Simulation summary

| Crystal | Symmetry | System | Method | Remark | Result |
|---|---|---|---|---|---|
| amorphous In-Ga-Zn oxide (In:Ga:Zn = 2:1:2) | - | O atom (bonded to 1 In, 1 Ga and 1 Zn; to 2 In, 1 Ga and 1 Zn without the defect; 3.29 Å from the defect) at an O vacancy (charge 0; the missing O was bonded to 2 In and 1 Zn; nearest metals In at 1.9 Å, Zn at 2.3 Å, Zn at 2.6 Å, In at 2.7 Å and Zn at 3.2 Å) | DFT (r2SCAN) | not checked against measurements; a learned potential made the glass; it may ionize in a larger cell; with the core hole its sign may differ | O 1s XPS binding energy shift (initial-state approximation) referenced to the mean of all O sites in the defect-free film -0.04 eV; ΔEB(O 1s, initial state) with respect to the same site in the defect-free cell -0.37 eV |
| rutile SnO2 | P4_2/mnm, no. 136 | substitutional Ru on the Sn site, charge +1, spin 3/2, about D2h symmetry, nucleus: O with 3 Sn at 2.05 to 2.07 Å, 3.62 Å from the atom with the most spin, mean of 4 alike | PBEsol on HSE06 geometries | - | isotropic ¹⁷O HFCC -0.23 MHz; anisotropic ¹⁷O hyperfine coupling constant b (A∥ = a + 2b) -0.30 MHz; ¹⁷O quadrupole coupling constant 6.63 MHz; site spin magnetisation (Voronoi-cell integration) 0.004 electrons |
| one sulfur atom introduced into the amorphous Ta36Si14N50 structure | - | in one cell, at the highest saddle of the easiest endless path, with nearby atoms Si 2.03, Ta 2.34, Ta 2.61, Ta 2.63 Å away | DFT (r2SCAN) | a learned potential made the glass | Bader atomic charge q(S) -1.44 e; approximate volume change per added S atom 8.9 Å³; largest displacement of any host atom (here Si) 1.75 Å |
| Ir(100): cyclo[C(CH2CH)CHCHCHCH]* → cyclo[C(CH2C)CHCHCHCH]* + H* | - | - | harmonic transition-state theory on optB88-vdW//rev-vdW-DF2 | the same calculation in rev-vdW-DF2 missed its lab check on barriers | log10 of the rate constant of the forward reaction in s⁻¹ at 200 °C 6.7; log10 of the rate constant of the forward reaction in s⁻¹ at 300 °C 7.9; log10 of the rate constant of the forward reaction in s⁻¹ at 400 °C 8.7; log10(k_rev/s⁻¹) at 300 °C, per site at unit coverages 5.9 |
| ZrO2:(Sc,W) in the polar Pca2₁ phase, on 6.25% and 3.12% of cation sites respectively | - | zero pressure, one Zr29Sc2WO64 SQS | r2SCAN+rVV10 | - | average Born effective charge of Sc 4.09 e; average Born effective charge of Zr 5.38 e; average Born effective charge of W 6.78 e; average Born effective charge of O -2.67 e |
| bare monoclinic ZrO2(-111) | - | reaction N2H4 → NHNH2* + H* (dissociative adsorption), 1.33 nm² cell | r2SCAN+rVV10 | this method missed its lab check on barriers; a higher saddle may lie on the way | Ea (from the adsorbed state) 1.02 eV; E(TS) − E(separated reactants) -0.93 eV; Ea,rev 0.19 eV |
| Ga-Zn-O in the amorphous phase (Ga:Zn at. ratio 1:5) | - | Zn atom (bonded to 4 O; 3.84 Å from the defect) at interstitial H (charge -1; as a hydroxyl; nearest metals Zn at 2.4 Å, Zn at 2.5 Å, Zn at 2.5 Å, Zn at 2.8 Å and Zn at 3.1 Å) | HSE06 on r2SCAN geometries | such values missed their lab check; a learned potential made the glass; it may ionize in a larger cell; metals trap two of the electrons, and in HSE06 such forms are almost never as stable as charge +1 | ⁶⁷Zn quadrupolar coupling constant C_Q 31.6 MHz |
| gaseous VEtCl3 | - | name: trichloro(ethyl)vanadium | CCSD(T)//ωB97X-D3(BJ) | not checked against measurements; spin-contaminated | anion vertical detachment energy 3.64 eV |
| monoclinic HfO2 | P21/c | Co on Hf's site, charge -2, 3 unpaired electrons, no free-carrier scattering, 1e20 defects/cm³, averaged over directions | PBEsol (partly with r2SCAN force constants) + T-matrix and Boltzmann transport | the same calculation in r2SCAN missed its lab check on dopants that give free carriers; the defect's scattering is probably a little low; leaves out scattering by the defect's spin or reorientation; the host's anharmonic force constants fit less well than usual | relative reduction in κph (300 K) 16 %; defect-induced thermal resistivity at room temperature 14 m K/kW |
| gas-phase abstraction Al(CH3CH(CH3)O)(CH3)2 + Cl → Al(CH3CH(CH3)O)(CH2)(CH3) + HCl | - | - | ωB97M-V//ωB97X-D3(BJ) | this method missed its lab check on activation energies; the saddle lies below the separated products | doublet TS enthalpy relative to isolated reactants (T = 298 K) -32.7 kJ mol⁻¹ |
| SiO2 on (110)-oriented Si | - | Si atom (bonded to 1 O at 1.62 Å and 3 Si at 2.32 to 2.34 Å; bonded to the added O; 3.2 Å into the Si from the interface) at interstitial O (charge 0; 2.0 Å into the Si from the interface) in a stack | HSE06 ΔSCF | atoms' shifts narrowly missed their lab check; one small model of the interface; the frozen core made Si's shifts 12% too large in test molecules | Si 2p CLS vs. the same atom with the defect absent 0.70 eV |
| reaction Al(CH3CH(CH2)CH3)(acac)* → Al(CH3CH(CH2)CH3)* + acac* on Al/Cu-terminated η2-CuAl(001) (axes b < c < a) | - | acac: acetylacetonate | harmonic transition-state theory on optB88-vdW//rev-vdW-DF2 | the same calculation in rev-vdW-DF2 missed its lab check on barriers | log10 of the rate constant of the forward reaction in s⁻¹ at 200 °C -4.0; log10 of the rate constant of the forward reaction in s⁻¹ at 300 °C -0.7; log10 of the rate constant of the forward reaction in s⁻¹ at 400 °C 1.7; log10(k_rev/s⁻¹) at 300 °C, per site at unit coverages 8.1 |
| amorphous In-Ga oxide (In:Ga = 1:2) | - | In atom (bonded to 5 O at 2.07 to 2.40 Å), defect-free, quenched sample 7 | r2SCAN with semicore states | such values missed their lab check, which had only other elements; a learned potential made the glass | ¹¹⁵In NQCC (C_Q) -341 MHz |
| reaction Co(iPr-dad)2* → Co(CH3CH(CH3)NCHCNCH(CH3)CH3)(iPr-dad)* + H* on Si-terminated CoSi2(111) precovered with 4.0 CH3 per nm² | - | 1.49 nm² cell, iPr-dad: 1,4-diisopropyl-1,4-diazabutadiene | optB88-vdW//rev-vdW-DF2 | the same calculation in rev-vdW-DF2 missed its lab check on clean surfaces' barriers; the layer rearranges into a higher form than its reference, and a lower one may exist | forward activation barrier from the adsorbed reactant 0.80 eV; change in transition-state energy from the clean surface, with both energies relative to the gas 0.25 eV |
| CF on Pt(111) | - | - | rev-vdW-DF2 | this method missed its lab check | ΔE_form with CH4, HF and H2 gases as the energy reference 1.14 eV |
| the aqueous cleavage of the Ga-As bond of Ga(OH)2(H2O)-AsH2 (a cluster model of GaAs) by HF | - | 1 further explicit water, etchant at 1 mol/L, a path on which the metal first binds the new group | B3LYP-D4/C-PCM | this method missed its lab check; the metal has fewer neighbors than in many solids, so may react far more easily than its film; the metal may hold too few waters; ωB97M-V's barriers on metals are below measured ones | Gibbs free energy increase at 25 °C between the two points that define the ωB97M-V barrier 69.4 kJ mol⁻¹ |
| reaction RuCl4* + H* → RuCl3* + HCl* on Al-terminated RuAl(100) precovered with 16.7 H per nm² | - | periodic surface cell of 1.07 square nanometres | rev-vdW-DF2 | this method missed its lab check on clean surfaces' barriers; the barrier may be too high, as the path starts above the reactants' lowest state; the layer rearranges into a higher form than its reference, and a lower one may exist; only an estimate, as no saddle converged; the clean surface's value is doubtful; further bonds break past the saddle | change in transition-state energy from the clean surface, with both energies relative to the gas 1.03 eV |
| 4H-SiC | P6_3mc, no. 186 | substitutional As on the Si site paired with substitutional vanadium on the Si site, 4H polytype, charge +1, spin 1/2, on the hexagonal site of Si and the quasi-cubic site of Si, about Cs symmetry, nucleus: As with 4 C at 1.91 to 1.93 Å, part of the defect, 3.17 Å from the atom with the most spin | hybrid DFT (HSE06) | - | arsenic-75 quadrupolar coupling constant CQ -11.2 MHz; quadrupolar asymmetry parameter ηQ 0.39; site spin magnetisation (Voronoi-cell integration) 0.014 electrons; Ns↑ − Ns↓ in the atom's PAW sphere 0.005 electrons; local p-channel spin population (PAW-sphere projection) 0.009 electrons |
| rutile TiO2, clean (110) surface | - | ordered monolayer of the carboxylic acid C12H22O2 (R-COOH → RCOO* + H*, R = undec-10-enyl, H* on a surface anion), coverage 2.61 molecules nm⁻², 1 per surface cell | r2SCAN+rVV10 on rev-vdW-DF2 geometries | not checked against measurements; sensitive to the slab's thickness | per-molecule reaction energy ΔEr (from the uncoated surface and gaseous reactant, ΔEr < 0 favorable) -2.72 eV |
| substitutional Ta on the Al sublattice at the (211) twin boundary in θ-CuAl2 | - | 1 solute atom per 0.74 nm² | RPBE | not checked against measurements | solute binding energy at the most stable site relative to a substitutional site in bulk CuAl2, negative if bound -0.60 eV |
| monoclinic HfO2 of space group P21/c doped with La at a 12.5% cation-site fraction and F at a 6.25% anion-site fraction | - | zero pressure, one Hf28La4O60F4 SQS | DFT (LDA) | not checked against measurements | orientationally averaged ε∞ 4.80 |
| interstitial H in non-crystalline In-Ti oxide of metal ratio In:Ti = 5:1 | - | 155-atom cell, configuration 6 | r2SCAN + transition-state theory | a learned potential made the glass; not checked against measurements | DH/DD at 100 °C 2.1; DH/DD at 200 °C 1.7; DH/DD at 300 °C 1.6; DH/DD at 400 °C 1.5 |
| low-density a-InGaZnO4 model with ρ = 4.75 g·cm⁻³ | - | In atom (neighbours O at 2.09, 2.13, 2.18 and 2.24 Å; H at 1.79 Å; nearest metal Ga at 2.99 Å; 1.79 Å from the defect) at an O vacancy holding two H (charge 0; as two H on metals; the missing O was bonded to 2 In, 1 Ga and 1 Zn; nearest metals In at 2.0 Å, Ga at 2.3 Å, Zn at 2.6 Å, In at 2.6 Å and Zn at 3.5 Å) | DFT (r2SCAN) | not checked against measurements; a learned potential made the glass; includes a lasting rearrangement of the glass; with the core hole its sign may differ | In 1s XPS binding energy shift (initial-state approximation) referenced to the mean of all In sites in the defect-free film 0.49 eV; ΔEB(In 1s, initial state) with respect to the same site in the defect-free cell 0.14 eV |
| clean Si0.5Ge0.5(100)-p(2×2) with buckled dimers | - | Cl atom (bonded to Si, and to Si of the surface) of intact adsorbed Si2Cl6, at a coverage of 0.82/nm² | r2SCAN on r2SCAN+rVV10 geometries | one random arrangement of the alloy; at best metastable, as a reacted form is lower | initial-state Bader charge of Cl (no core hole) -0.74 e; Cl Bader charge (core-hole state, incl. hole charge) -0.09 e; increase in the adsorbate's Bader electron population with the core hole (an overestimate of the charge transfer) 0.25 |
| cleavage of one H atom from adsorbed SiH2Br2 to form SiHBr2* and H* on the Sc/Si termination of ScSi(010) (axes chosen so that c < a < b) | - | - | rev-vdW-DF2 | not checked against measurements; an adsorbate has partly split | surface reaction energy ΔE, each adsorbate in its own cell 0.62 eV |
| Cu grown by thermal ALD on Cu(111) with the Cu(dmap)2/CH3CH2I/H2 sequence | - | doses: 10 Pa for 2 s then 100 Pa for 10 s then 100 Pa for 10 s, with 5 s purges, dmap: 1-dimethylamino-2-propoxide | a mean-field microkinetic model on optB88-vdW//rev-vdW-DF2 (worse than guessing on published processes) | this model missed its lab check; deposition by the precursor itself is probably false at low temperatures; the precursor already loosens a ligand as it lands; the model has no sink for the precursor's carbon, so any that stays limits growth; unlimited, CVD-like growth from an endless supply of gas | net areal density of Cu atoms added per cycle at 100 °C 88 atoms/nm²; net areal density of Cu atoms added per cycle at 200 °C 8300 atoms/nm²; net areal density of Cu atoms added per cycle at 300 °C 120000 atoms/nm²; net areal density of Cu atoms added per cycle at 400 °C 120000 atoms/nm² |
| TiN(111), with a full layer of NH in the places of the next N | - | band of the Mo-Cl stretch of Cl bonded to Mo (mixed with the antisymmetric Ti-N stretch of N bonded to Mo and three Ti; one mode per cell) at the reacting site after the step N-H* + MoO2Cl2 → N-MoO2Cl* + HCl, 0.9 nm² cell | rev-vdW-DF2 | such values missed their lab check in r2SCAN+rVV10; an idealized termination; the product may have lower forms | ω_harm 373 cm^-1 |
| single-layer SnS2 stacked on polar single-layer CuGaP2Se6 | - | √3×√3 on 1×1, 30° twist, polar layer lattice-matched by strain, its polarization P directed toward SnS2, contact at its Cu-side surface | HSE06 on r2SCAN+rVV10 geometries | not checked against measurements | EV − E_vac(top) at Γ in the supercell's folded Brillouin zone -6.147 eV; share of the VBM partial charge density in layer 1 from the bottom 99 %; share of the VBM partial charge density in layer 2 from the bottom 1 %; conduction band edge at M in the supercell's folded zone, relative to the vacuum above -4.921 eV; projected weight of the lowest-energy conduction band state on layer 1 from the bottom 4 %; projected weight of the lowest-energy conduction band state on layer 2 from the bottom 96 % |
| single Ta atom on unsupported 1H-phase MoTe2 monolayer with one substitutional O at an upper-face Te site | - | - | HSE06+rVV10 on r2SCAN+rVV10 geometries | the same calculation in r2SCAN+rVV10 missed its lab check; the top is a crossing of two electronic states; the path crosses beside the opening | energy at the top of the pass-through barrier, relative to the atom far from the sheet -2.33 eV; transition-state energy of through-layer migration, adatom on the pristine layer as reference 0.08 eV |
| one Nb atom filling a single Ni vacancy 2.1 Å beneath the Al/Ni-terminated (110) facet of NiAl | - | - | RPBE on rescaled rev-vdW-DF2 geometries | the same calculation in rev-vdW-DF2 missed its lab check on pure metals | Nb-on-Ni substitutional formation energy E_form with chemical potentials from the elemental solids (Ni ferromagnetic) 2.14 eV; segregation energy E_seg with respect to the same type of site at a depth of 4.2 Å (negative if this site is favoured) 0.01 eV |
| 2-atom iridium cluster supported on fluorinated α-Al2O3(0001) at a bridging fluorine coverage of 15.3 nm⁻² | - | lowest-energy geometry found, no chemical reaction with the support | DFT-PBEsol | the same calculation in r2SCAN+rVV10 missed its lab check | energy released per atom when isolated adatoms aggregate into the cluster (positive if exothermic) 2.74 eV; ΔE for detaching one adatom to infinite separation on the surface 5.48 eV; energy per atom relative to the bulk metal 5.59 eV; mean adsorption energy per atom relative to free atoms (positive = exothermic) 2.79 eV |
| MgZnO2 (Pmc21) with H on 3.12% of the O sites (1.3×10²¹ cm⁻³) | - | ordered alloy, periodic array of neutral dopants, site beside 2 Mg and 2 Zn, at the undoped r2SCAN lattice, site symmetry m, no spin-orbit coupling | LAK on r2SCAN geometries | not checked against measurements; another form is close in energy, and other methods may prefer it | εF − εc for rigid undoped-host bands at matched electron concentration 1.084 eV; g(EF) of the undoped host in the rigid-band model at equal electron concentration 2.3e+21 per eV per cm³ |